formula, symmetry, method, result
PbGe2As2, No. 166, optB86b-vdW, density 7.27 g/cm³; energy above competing phases 53 meV/atom; states at Fermi level 0.30 per eV per atom
Sn4O7F, No. 44, DFT (r2SCAN), density 6.53 g/cm³; energy above competing phases 105 meV/atom; cohesive energy 4.61 eV/atom; states at Fermi level 0.08 per eV per atom